formula & system & theory & remark & result \\
\hline
the reaction CH3CH(C)NCHCNCCH2* → CH3CH(C)NCHCNCCH* + H* on Ni(111) & - & rev-vdW-DF2 & close to its periodic image, so may depend on the cell's size & C–H distance in the transition state, breaking bond 1.65 Å; rigid-slab imaginary frequency at the first-order saddle point, given as a positive number 908 1/cm; q_Bader(ads) at the TS -1.12 e; ZPVE correction to the forward barrier height -0.13 eV \\
2H-moly disulfide & P(S) defect, each chemical potential set to the energy per atom of the pure element & HSE06 & not checked against measurements & E_form (EF at midgap) 1.14 eV; ground-state defect charge for EF − EV = Eg/2 -1 e; defect formation energy at the valence band maximum (q = 0) 1.73 eV; defect formation energy at the valence band maximum (q = -1) 1.86 eV \\
Zr-doped β-Ga2O3 (C2/m, 8.33% of Ga sites substituted, 3.2×10²¹ cm⁻³) & periodically repeated neutral dopants, site with 6 O neighbors, r2SCAN lattice constants of the pristine host, no SOC & LAK on r2SCAN geometries & the same calculation in HSE06 missed its lab check; the Fermi level is uncertain & EF − EV 5.175 eV; increase in the optical absorption threshold energy 1.942 eV \\
hydrogen-covered germanium (001)-2×1 surface with its in-plane lattice parameter changed by −1.5% & reaction H* + H* → H2(g) (recombinative desorption) with one atom from each of two neighbouring top atoms that aren't dimerised (GeH-H and GeH-H), slab model with a 2.48 nm² lateral cell & RPBE//r2SCAN+rVV10 & not checked against measurements & ΔE_rxn (separated products) -0.31 eV; energy change of reaction up to the adsorbed products -0.33 eV; desorption energy of the gaseous product 0.02 eV \\